harmonic transition-state theory on optB88-vdW//rev-vdW-DF2 run on the reaction SiF2CH3* → SiFCH3* + F* on Co/Si-terminated CoSi(100) (remark: the same calculation in rev-vdW-DF2 missed its lab check on barriers; no saddle was found on the path) finished: decadic logarithm of the forward rate coefficient in s⁻¹ at 200 °C = 8.3, decadic logarithm of the forward rate coefficient in s⁻¹ at 300 °C = 9.4, decadic logarithm of the forward rate coefficient in s⁻¹ at 400 °C = 10.1
DD-PBE0 on HSE06 geometries run on InGaZnO4 (P2/m), W on In's site next to a vacancy of In, Ga and Zn ordered in rows, charge +1, spin 1/2, on the In site with 6 O at a mean 2.19 Å and the In site with 6 O at a mean 2.19 Å, about C1 symmetry, nucleus: In with 6 O at 2.13 to 2.24 Å, 5.06 Å from the atom with the most spin (remark: the isotropic part lacks core polarization) finished: isotropic hyperfine coupling constant a_iso for ¹¹⁵In = -4.75 MHz, anisotropic ¹¹⁵In hyperfine interaction constant b (A∥ = a + 2b) = 0.26 MHz